rev-vdW-DF2 gives Ge2SeTe (Pmn2_1) (under +2.25% shear between [001] and [010]) (remark: doubtful: the gap is so narrow that the bands may be inverted) a harmonic mean of the directional hole effective masses of 0.181 m0.
DFT (PBEsol) gives Tl3AsSe2S (Cm) ((001) in-plane biaxial strain of +0.75%) a harmonic mean of the directional hole effective masses of 0.287 m0, a strain energy of 0.238 meV atom⁻¹ and a mean in-plane stress (negative in compression) of 0.201 GPa.
DFT (r2SCAN) gives GeSiO4 (Cc) (+2% biaxial strain in the (100) plane) (remark: doubtful) a harmonic mean of the directional hole effective masses of 8.685 m0.
PBE+D3(BJ) predicts that Sb2Se3 (Pnma) ((100) in-plane biaxial strain of +1.5%) has a harmonic mean of the directional hole effective masses of 0.456 m0, a strain energy of 2.863 meV atom⁻¹ and a mean in-plane stress (negative in compression) of 1.164 GPa.
RPBE predicts that HfZrGe2O8 (Cm) (fixed HfZrTi2O8 cell) (remark: doubtful) has a harmonic mean of the directional hole effective masses of 4.467 m0.
r²SCAN+D3(BJ) gives Ga6Al2TeSe7 (P3m1) ((10-10) in-plane biaxial strain of -0.5%) a harmonic mean of the directional hole effective masses of 0.280 m0, a strain energy of 0.372 meV atom⁻¹ and a mean in-plane stress (negative in compression) of -0.362 GPa.
revPBE gives Hf3ZrO8 (P2/m) a harmonic mean of the directional hole effective masses of 1.971 m0.
DFT (PBE) gives cubic BaZrO3 (remark: doubtful) a harmonic mean of the directional hole effective masses of 1.216 m0.
DFT (PBEsol) gives KAs4O6I (P6/mmm) ((0001) in-plane biaxial strain of +1%) a harmonic mean of the directional hole effective masses of 0.864 m0, a strain energy of 2.013 meV atom⁻¹ and a mean in-plane stress (negative in compression) of 1.836 GPa.
DFT (PBEsol) gives TiGeN2O (Cm) (under +3% shear between [001] and [010]) a harmonic mean of the directional hole effective masses of 1.583 m0, a strain energy of 1.027 meV atom⁻¹ and a τ_shear of 0.780 GPa.
DFT (PBEsol) gives orthorhombic perovskite NaMgF3 (uniaxial strain ∥ [100]: +4.5%, transverse dimensions constant) (remark: doubtful) a harmonic mean of the directional hole effective masses of 8.476 m0.
DFT (PBEsol) gives YLuTa2O8 (P2) a harmonic mean of the directional hole effective masses of 1.891 m0.
DFT (PBEsol) gives Mg2SnGeO6 (R3) (remark: doubtful) a harmonic mean of the directional hole effective masses of 1.857 m0.
PBEsol+D3(BJ) predicts that Li3Ag2F5 (Immm) (+1.6% equibiaxial strain in (001), other strain components zero) has a harmonic mean of the directional hole effective masses of 2.485 m0.
DFT (LDA) gives HfZrSnO6 (P3m1) (at 7.5 GPa) a harmonic mean of the directional hole effective masses of 0.941 m0.
PBE+rVV10L+U gives SnSi3O8 (C2) a harmonic mean of the directional hole effective masses of 3.760 m0.
GFN1-xTB (tight binding) predicts that Ge5Si9 (R3m) ((10-10) in-plane biaxial strain of -0.5%) (remark: doubtful: the gap is so narrow that the bands may be inverted) has a harmonic mean of the directional hole effective masses of 0.269 m0.
TPSS gives ZrTiO4 (P-4m2) (20 GPa) a harmonic mean of the directional hole effective masses of 1.125 m0.
DFT (r2SCAN) predicts that Pb2AlTaO6 (P4/mmm) (-0.5% biaxial strain in the (001) plane) has a harmonic mean of the directional hole effective masses of 0.518 m0, a strain energy of 0.904 meV atom⁻¹ and a mean in-plane stress (negative in compression) of -1.968 GPa.
PBE+D3 gives PbSnBr6 (R3) a harmonic mean of the directional hole effective masses of 1.560 m0, a G_H of 5.75 GPa, a Hill Young's modulus E_H of 15.11 GPa, a C11 of 22.24 GPa and a C12 of 12.32 GPa.
rev-vdW-DF2 predicts that WMoSeSTe2 (P3m1) (+1.6% uniaxial strain along [11-20], other dimensions held) has a harmonic mean of the directional hole effective masses of 1.017 m0, a strain energy of 2.614 meV atom⁻¹ and a uniaxial stress (tension positive) of 2.466 GPa.
DFT (PBEsol) gives Y4N3F3 (C2) a harmonic mean of the directional hole effective masses of 2.314 m0.
DFT (PBE) gives PbZrSe3 (P4mm) (remark: doubtful) a harmonic mean of the directional hole effective masses of 0.475 m0.
GLLB-SC predicts that HfCl4 (P2/c) (uniaxial strain ∥ [001]: +1%, transverse dimensions constant) (remark: doubtful) has a harmonic mean of the directional hole effective masses of 1.872 m0.